Simulation summary

zinc blende boron arsenide, Mg_i center, net charge +2 e by DFT-r2SCAN => onsite force constant Φ_ii of the magnesium atom along any direction 16.0 eV/Å²